Simulation summary

When an ordered alloy with Ge on 1 of 8 Al sites in AlN (aluminum nitride) in P63mc (wurtzite structure, neutral Al7GeN8 cell of symmetry P3m1, in shear on (10-10) along [-12-10], other stresses relaxed) is calculated with DFT-r2SCAN (remark: run without spin, though a magnetic state lies lower at the highest stress), the volume change (at 17.5% shear strain) is -1.5 %, the volume change (at 21% shear strain) is -2.1 %, the volume change (at 24.5% shear strain) is -3.0 % and the volume change (at 28% shear strain) is -4.1 %. When an ordered alloy with Y on 1 of 8 Ga sites in GaAs (gallium arsenide) in F-43m (neutral Ga7YAs8 cell of symmetry F-43m, in tension along [111], other stresses relaxed) is calculated with DFT-r2SCAN, the volume change (at 1% tensile strain) is 0.5 %, the volume change (at 2.5% tensile strain) is 1.2 %, the volume change (at 5% tensile strain) is 2.4 %, the volume change (at 7.5% tensile strain) is 3.8 %, the volume change (at 10% tensile strain) is 5.4 % and the volume change (at 12.5% tensile strain) is 7.0 %. We ran DFT-r2SCAN on an ordered alloy with Sb on 1 of 16 Si sites in Si in Fd-3m (neutral Si15Sb cell of symmetry F-43m, in shear on (111) along [11-2], other stresses relaxed) and found that its volume change (at 21% shear strain) is -1.3 %, its volume change (at 24.5% shear strain) is -1.9 %, its volume change (at 28% shear strain) is -2.5 %, its volume change (at 31.5% shear strain) is -3.3 %, its volume change (at 35% shear strain) is -4.1 % and its volume change (at 38.5% shear strain) is -5.0 %. We ran DFT-r2SCAN on Mo in Im-3m (under a constant hydrostatic pressure of 8 GPa, in shear on (112) along [-1-11], other stresses relaxed, stress and strain counted from the hydrostatic state) and found that its volume change (at 1.4% shear strain) is 0.0 %, its volume change (at 3.5% shear strain) is 0.1 %, its volume change (at 7% shear strain) is 0.2 %, its volume change (at 10.5% shear strain) is 0.4 %, its volume change (at 14% shear strain) is 0.7 % and its volume change (at 17.5% shear strain) is 1.0 %.